3C-SiC (F-43m), vacancy of C next to interstitial H, 3C polytype, charge 0, spin 1/2, about C2v symmetry, nucleus: C with 4 Si at 1.87 to 1.89 Å, 1.87 Å from the atom with the most spin, mean of 4 alike
functional: PBEsol on HSE06 geometries
remark: another electronic state than HSE06's
isotropic ¹³C hyperfine coupling constant: 4.42 MHz
dipolar part of the ¹³C hyperfine interaction, (A∥ − A_iso)/2: 0.09 MHz
local spin population from Voronoi analysis: 0.003 electrons